Calculations on LaPt4Si in Cmcm with DFT (r2SCAN) yield an absorption of a small sphere in water (400 to 700 nm) of 14 μm²/μm³ and an absorption of a small sphere in water (700 to 1350 nm) of 4.6 μm²/μm³. With r2SCAN+rVV10, we obtain for RbNaPdSb$_{2}$ in Cmcm, #63 an absorption of a small sphere in water (400 to 700 nm) of 20 μm²/μm³ and an absorption of a small sphere in water (700 to 1350 nm) of 2.5 μm²/μm³. Calculations on TiNbP in Pnma with DFT (r2SCAN) yield an absorption of a small sphere in water (400 to 700 nm) of 13 μm²/μm³ and an absorption of a small sphere in water (700 to 1350 nm) of 4.2 μm²/μm³. With DFT (r2SCAN), we obtain for VFePt2 in P4/mmm an absorption of a small sphere in water (400 to 700 nm) of 10 μm²/μm³ and an absorption of a small sphere in water (700 to 1350 nm) of 3.4 μm²/μm³. Calculations on antiperovskite La$_{3}$AlC with DFT (r2SCAN) yield an absorption of a small sphere in water (400 to 700 nm) of 21 μm²/μm³ and an absorption of a small sphere in water (700 to 1350 nm) of 5.3 μm²/μm³. With DFT (r2SCAN), we obtain for Sc$_{4}$Cd$_{3}$Al in P4/mmm, #123 an absorption of a small sphere in water (400 to 700 nm) of 20 μm²/μm³ and an absorption of a small sphere in water (700 to 1350 nm) of 5.0 μm²/μm³. With DFT (r2SCAN), we obtain for Mg$_{4}$PdAu$_{5}$ in P4/mmm, #123 an absorption of a small sphere in water (400 to 700 nm) of 17 μm²/μm³ and an absorption of a small sphere in water (700 to 1350 nm) of 2.4 μm²/μm³. With DFT (r2SCAN), we obtain for Ca$_{2}$Mg$_{3}$Cu$_{4}$ in C2/m, #12 an absorption of a small sphere in water (400 to 700 nm) of 26 μm²/μm³ and an absorption of a small sphere in water (700 to 1350 nm) of 3.1 μm²/μm³. Calculations on MgAg2Sb in P4/mmm with DFT (r2SCAN) yield an absorption of a small sphere in water (400 to 700 nm) of 12 μm²/μm³ and an absorption of a small sphere in water (700 to 1350 nm) of 6.8 μm²/μm³. Calculations on Zr$_{2}$CrPt in P4/mmm, #123 with DFT (r2SCAN) yield an absorption of a small sphere in water (400 to 700 nm) of 13 μm²/μm³ and an absorption of a small sphere in water (700 to 1350 nm) of 4.8 μm²/μm³. With r2SCAN+rVV10, we obtain for BaAgAuSb$_{2}$ in P4/nmm, #129 an absorption of a small sphere in water (400 to 700 nm) of 13 μm²/μm³ and an absorption of a small sphere in water (700 to 1350 nm) of 9.4 μm²/μm³. Calculations on LaFeGeN in P4/nmm with DFT (r2SCAN) yield an absorption of a small sphere in water (400 to 700 nm) of 14 μm²/μm³ and an absorption of a small sphere in water (700 to 1350 nm) of 8.1 μm²/μm³. With r2SCAN+rVV10, we obtain for BaAgTe$_{2}$ in P4/nmm, #129 an absorption of a small sphere in water (400 to 700 nm) of 6.8 μm²/μm³ and an absorption of a small sphere in water (700 to 1350 nm) of 21 μm²/μm³. Calculations on La$_{2}$CdIn$_{5}$ in I4/mmm, #139 with DFT (r2SCAN) yield an absorption of a small sphere in water (400 to 700 nm) of 20 μm²/μm³ and an absorption of a small sphere in water (700 to 1350 nm) of 2.8 μm²/μm³. Calculations on PaNiBN in P4/nmm, #129 with DFT (r2SCAN) yield an absorption of a small sphere in water (400 to 700 nm) of 16 μm²/μm³ and an absorption of a small sphere in water (700 to 1350 nm) of 4.8 μm²/μm³. With r2SCAN+rVV10, we obtain for BaPtAuBiSb in P2$_{1}$/m, #11 an absorption of a small sphere in water (400 to 700 nm) of 19 μm²/μm³ and an absorption of a small sphere in water (700 to 1350 nm) of 6.8 μm²/μm³.